SnSb (P4/mmm), (100) surface, 15.5 Å film by PW91 (remark: doubtful: it includes the strain energy of another functional's geometry) → surface energy 0.34 J/m2
LaIrGe3 (I4mm), (100) surface, 11.2 Å film by PBE+rVV10L (remark: doubtful: it includes the strain energy of another functional's geometry) → surface energy 1.16 J/m2
arsenopyrite iron arsenide sulfide, (010) surface plane, film 8.4 angstroms in thickness by LDA (remark: doubtful: it includes the strain energy of another functional's geometry) → surface energy 1.71 J/m2
RuIr (R-3m), (11-20) surface plane, film 4.0 angstroms in thickness by rev-vdW-DF2 (remark: doubtful: it includes the strain energy of another functional's geometry) → surface energy 3.31 J/m2
NbTaC (P3m1), (11-20) surface plane, film 4.7 angstroms in thickness by r2SCAN (remark: doubtful: it includes the strain energy of another functional's geometry) → surface energy 3.34 J/m2
TiPdSi2 (Pmc2_1), (010) surface plane, film 9.5 angstroms in thickness by PBEsol → surface energy 1.55 J/m2
simple cubic germanium (Pm-3m), (001) surface plane, film 10.8 angstroms in thickness by PBE → surface energy 0.36 J/m2; vs observed: Ge (Fd-3m): surface energy = 1.06 J/m² ({111} implied)
Ga5P2As3 (R3m), (11-20) surface plane, film 6.0 angstroms in thickness by PBE → surface energy 0.65 J/m2
NaAlGe (P4/nmm), (100) surface plane, film 8.4 angstroms in thickness by PBE → surface energy 0.55 J/m2
TiSi (Cmmm), (100) surface, 14.5 Å film by PET-OMAD-S (machine-learned potential) → surface energy 1.65 J/m2
bronze-phase titanium(IV) oxide, (001) surface plane, film 12.7 angstroms in thickness by PBE → surface energy 0.39 J/m2; vs observed: TiO2 (rutile, P42/mnm): mean surface energy = 2.2 J/m² (surface enthalpy)
Al3P2As (P3m1), (11-20) surface plane, film 5.9 angstroms in thickness by LDA (remark: doubtful: it includes the strain energy of another functional's geometry) → surface energy 1.07 J/m2
antifluorite dimagnesium stannide, (111) surface plane, film 7.8 angstroms in thickness by SevenNet-l3i5 (machine-learned potential) → surface energy 0.35 J/m2
YSc3In2N6 (C2/m), (100) surface, 14.6 Å film by LDA (remark: doubtful: it includes the strain energy of another functional's geometry) → surface energy 2.47 J/m2
ZrO2 (zirconium(IV) oxide) (P4_2/nmc), (100) surface plane, film 5.4 angstroms in thickness by PBE (remark: doubtful: it includes the strain energy of another functional's geometry) → surface energy 1.63 J/m2; vs observed: ZrO2 (tetragonal, P42/nmc): mean surface energy = 0.9 J/m² (nanostructure, surface enthalpy, nanocrystalline samples, area from XRD crystallite size, oxide melt solution calorimetry)
TaVH (Cm), (010) surface plane, film 6.4 angstroms in thickness by PBEsol → surface energy 2.95 J/m2
TiPt8 (I4/mmm), (001) surface plane, film 7.9 angstroms in thickness by MEAM (force field) → surface energy 2.52 J/m2
PdSe2 (Pa-3), (100) surface, 12.4 Å film by PBE → surface energy 0.21 J/m2
PtNiGe (Pmmn), (100) surface plane, film 9.8 angstroms in thickness by PBE (remark: doubtful: it includes the strain energy of another functional's geometry) → surface energy 1.03 J/m2
AlAs (aluminium arsenide), (110) surface plane, film 6.1 angstroms in thickness by r2SCAN → surface energy 0.92 J/m2
MgZn4O5 (I4/mmm), (110) surface plane, film 6.4 angstroms in thickness by r2SCAN → surface energy 0.89 J/m2
Ge2Sb2Te5 (Cm), (010) surface, 6.0 Å film by LDA (remark: doubtful: it includes the strain energy of another functional's geometry) → surface energy 0.23 J/m2
NbW6 (C2/m), (110) surface plane, film 4.4 angstroms in thickness by PET-OMat-S (machine-learned potential) → surface energy 3.23 J/m2
Tl3AsSe3 (thallium arsenic selenide) (R3m), (11-20) surface plane, film 4.9 angstroms in thickness by PBEsol → surface energy 0.24 J/m2